Simulation summary

Formula	Space group	System	Functional	Remark	Result
orthorhombic Al2Ca2O5	Ima2	O-site vacancy (VO), direct coordinates 0.01 0.75 0.24, Wyckoff symbol 8c	DD-RSH-CAM	further charges may be stable	emission FWHM at 300 K for hole capture in charge state +1 0.83 eV
rhombohedral Li8Nb7O24Ta	R3	H at an interstitial site (H_{i})	hybrid DFT (HSE06)	-	emission FWHM at 300 K for hole capture in charge state 0 0.66 eV
CdBe2Se3	Fdd2	Fe on Cd's site	r2SCAN with HSE06 band edges	-	emission FWHM at 300 K for hole capture in charge state -1 0.27 eV
brannerite-type CdV2O6	C2/m	O vacancy, site 4i at 0.33 0 0.87	r2SCAN with HSE06 band edges	further charges may be stable	emission FWHM at 300 K for hole capture in charge state +1 0.49 eV
ferroelectric LiNbO3	R3c	Sn-for-Nb substitution (SnNb)	r2SCAN with HSE06 band edges	further charges may be stable	emission linewidth at 300 K for electron capture by the 0 charge state 0.71 eV
monoclinic ClErMoO4	C2/m	Cr-for-Mo substitution (CrMo)	r2SCAN with HSE06 band edges	further charges may be stable	emission FWHM at 300 K for hole capture in charge state -1 0.73 eV
krieselite (Al2F2GeO4)	-	Sb-for-Ge substitution (SbGe)	r2SCAN with HSE06 band edges	-	emission FWHM at 300 K for hole capture in charge state 0 0.81 eV
Al4C2SeS	I-4	Se vacancy	r2SCAN with HSE06 band edges	further charges may be stable	emission FWHM at 300 K for hole capture in charge state +1 0.46 eV